[r2SCAN on HSE06 geometries] β-Si3N4, C at the Si position next to the H interstitial, charge 0, spin 1/2, about Cs symmetry, nucleus: C with 3 N at 1.44 to 1.47 Å, part of the defect and with the most spin (remark: this charge is never the stable one): net spin within the atom's Voronoi cell = 0.619 electrons
[DFT (LDA)] polar orthorhombic (Pca21) ZrO2 with La on 3.12% of the cation sites, Gd on 3.12% of the cation sites and compensating vacancies on 1.56% of the O sites, stress-free, one quasi-random Zr30LaGdO63 cell, uniform polarization reversal with the polar and spacer layers swapping roles (remark: not checked against measurements): polarization reversal barrier = 34.7 meV per formula unit, energy of the switched state relative to the initial state, with the dopant sites unchanged = 20.1 meV per formula unit, ½ΔP on switching, c-axis component = 49.7 μC/cm²
[r2SCAN ΔSCF on r2SCAN+rVV10 geometries] clean m-HfO2(-111), Cl atom (in Cl2Hf; bonded to Hf) of the adsorbed product of the step HfCl3* → HfCl2* + Cl* (earlier: HfCl4 dissociates at its bond to Cl), adsorbate coverage of 0.76 per nm² (remark: not checked against measurements; the product may have lower forms): Cl 2p3/2 binding energy shift relative to Cl bonded to Hf in gas-phase HfCl4 = -2.31 eV, initial-state contribution to the Cl 2p3/2 core-level shift relative to Cl bonded to Hf in gas-phase HfCl4 = -1.35 eV, screening contribution to the Cl 2p3/2 binding energy shift with respect to Cl bound to Hf in gaseous HfCl4 = -0.96 eV
[harmonic transition-state theory on r2SCAN+rVV10//rev-vdW-DF2] reaction Al(Me-amd)(CH3)* → Al(Me-amd)* + CH3* on Ni(111), Me-amd: N,N'-dimethylacetamidinate (remark: the same calculation in rev-vdW-DF2 missed its lab check on barriers): log10 k_fwd (s⁻¹) at 200 °C = 10.2, log10 k_fwd (s⁻¹) at 300 °C = 11.1, log10 k_fwd (s⁻¹) at 400 °C = 11.7, log10 of the reverse rate constant in s⁻¹ at 300 °C, per site at unit coverages = 9.0
[r2SCAN+rVV10] Mg and Ti co-doped wurtzite Al0.67Sc0.33N (8.33% and 8.33% of cation sites, respectively), zero pressure, one Al24Sc16Ti4Mg4N48 SQS: mean atomic charge of Al from Bader analysis = 2.49 e, mean atomic charge of Sc from Bader analysis = 1.88 e, mean atomic charge of Ti from Bader analysis = 2.03 e, mean atomic charge of Mg from Bader analysis = 1.70 e, mean atomic charge of N from Bader analysis = -2.18 e
[r2SCAN-D4//ωB97X-D3(BJ)] gas-phase ion-pair formation e⁻ + CrO2H(OiPr) → CrO2H⁻ + OiPr⁺ (rearranged) + e⁻ (remark: not checked against measurements; the double hybrid and the other functionals disagree): thermodynamic threshold (T = 0 K) = 6.83 eV
[DFT-r2SCAN] m-phase ZrO2 with P21/c symmetry, in-plane cell vectors of the polar phase's (111) plane scaled by +2% biaxial strain, own orientation of lowest energy (remark: not checked against measurements): mean static k value at fixed strain = 21.7, out-of-plane static dielectric constant (constant strain, long axis ~55° and twofold axis ~55° from the film normal, normal inside the obtuse angle) = 22.4, tr(ε_∞)/3 = 5.01, lowest principal static κ at fixed strain = 18.0, middle eigenvalue of the static dielectric tensor at fixed strain = 23.1, largest principal static dielectric constant at fixed strain = 23.9
[PBEsol on r2SCAN geometries] MoSi2 [I4/mmm], Ti migration by the vacancy mechanism, on Mo's site, paired with a vacancy of Mo, rich limits set by the pure elements or spontaneous vacancies, ignoring other compounds (remark: the same calculation in r2SCAN missed its lab check; may not be converged with the cell's size; a structure wasn't relaxed in its final electronic state; an upper bound; diffusion in real samples may be far faster): Q with thermal equilibrium vacancies (Mo-rich limit) = 9.84 eV, Q with thermal equilibrium vacancies (Si-rich limit) = 8.03 eV
[HISS] substitutional Cl on the O site in amorphous In-Zn-O (In:Zn = 1:1) (remark: a learned potential made the glass; not checked against measurements; the sites that gave a value needn't be typical): site-to-site spread (1σ) in the reaction energy of filling V_O from ½Cl2 (empty q = 0, filled q = +1, E_F at the CBM) = 0.57 eV, site-to-site spread (1σ) in the reaction energy of filling V_O from ½Cl2 (empty q = +2, filled q = +1, E_F at the CBM) = 0.75 eV
[r2SCAN+rVV10] SiPh(OMe)3 adsorbed on α-cristobalite SiO2(101) with 2.4 OSiMe3 and 2.4 OH per nm², molecularly adsorbed at 0.61 per nm² (remark: one of several forms of this termination): surface deformation energy = 0.24 eV, adsorbate distortion energy = 0.09 eV, interaction energy (E_int) of the distorted fragments, adsorbate and surface = -1.19 eV, dispersion component of the adsorption energy from the nonlocal correlation functional = -0.64 eV
[DFT-r2SCAN] amorphous InGaZnO4 (a-InGaZnO4), O atom (bonded to 4 Zn; 2.58 Å from the defect) at an O vacancy holding one H (charge +1; as H on metal; the missing O was bonded to 1 Ga and 2 Zn; nearest metals Zn at 1.9 Å, Zn at 2.1 Å, Ga at 2.1 Å, Zn at 2.8 Å and In at 3.3 Å) (remark: not checked against measurements; a learned potential made the glass; includes a lasting rearrangement of the glass; without the cell's charged background, about 0.2 eV higher per unit of positive charge; with the core hole its sign may differ): O 1s binding energy shift without final-state effects, relative to the O average in the defect-free film = -0.29 eV, ΔE_B(O 1s, initial state) with respect to the same site in the defect-free cell = -0.05 eV
[ωB97X-D3(BJ)] first-order saddle point on the gas-phase reaction path from WF6 + Si(OOH)(OSiH3)3 to W(OOSi(OSiH3)3)F5 + HF, singlet path; second reactant: a molecular model of a hydroperoxide; surface modeled: silica: r(W–F) for the bond being broken = 2.24 Å, W-F Mayer bond order (breaking bond) = 0.42, r(H–O) for the bond being broken = 1.34 Å, H-O Mayer bond order (breaking bond) = 0.29, W-O distance (forming bond) = 2.08 Å, Mayer bond order of the forming W-O bond = 0.69
[scalar-relativistic r2SCAN] isolated system of one neutral bromine atom and one neutral cesium atom, lowest-energy electronic solution found, head-on encounter, energy as E_CM (remark: not checked against measurements): distance of closest approach r_0 at E = 1 eV = 2.163 Å, distance of closest approach r_0 at E = 3 eV = 2.071 Å, distance of closest approach r_0 at E = 10 eV = 1.865 Å, distance of closest approach r_0 at E = 30 eV = 1.582 Å, distance of closest approach r_0 at E = 100 eV = 1.244 Å, distance of closest approach r_0 at E = 300 eV = 0.949 Å
[PBE0-D3(BJ)] gaseous [InCl2(NH2)]2: dipole moment = 0.00 D, HOMO eigenvalue = -8.92 eV, calculated HOMO-LUMO separation = 6.69 eV, ZPVE = 155.2 kJ/mol, standard molar entropy S°_m(298 K) = 489 J/(mol K), ω of the strongest IR band (harmonic) = 847 cm^-1
[DFT-PBEsol] diffusion of the Si self-interstitial along the Σ3 (112)[1-10] symmetric tilt grain boundary in fluorite CoSi2 (remark: not checked against measurements; the defect's lowest form includes an antisite, and might come apart): migration barrier along [1-10] = 0.44 eV, migration barrier along [11-1] = 1.57 eV, migration barrier along the easiest direction, referenced to bulk = -2.34 eV, migration barrier in the easiest direction minus the bulk's, plus the segregation energy = -2.66 eV
[optB88-vdW on rev-vdW-DF2 geometries] clean cobalt (0001) surface, ordered monolayer of the sulfonic acid C18H38O3S (R-SO3H → RSO3* + ½ H2, R = octadecyl), coverage 3.81 molecules nm⁻², 1 per surface cell (remark: not checked against measurements): grafting energy per molecule from the vapour onto the ungrafted surface (favourable when negative) = -3.39 eV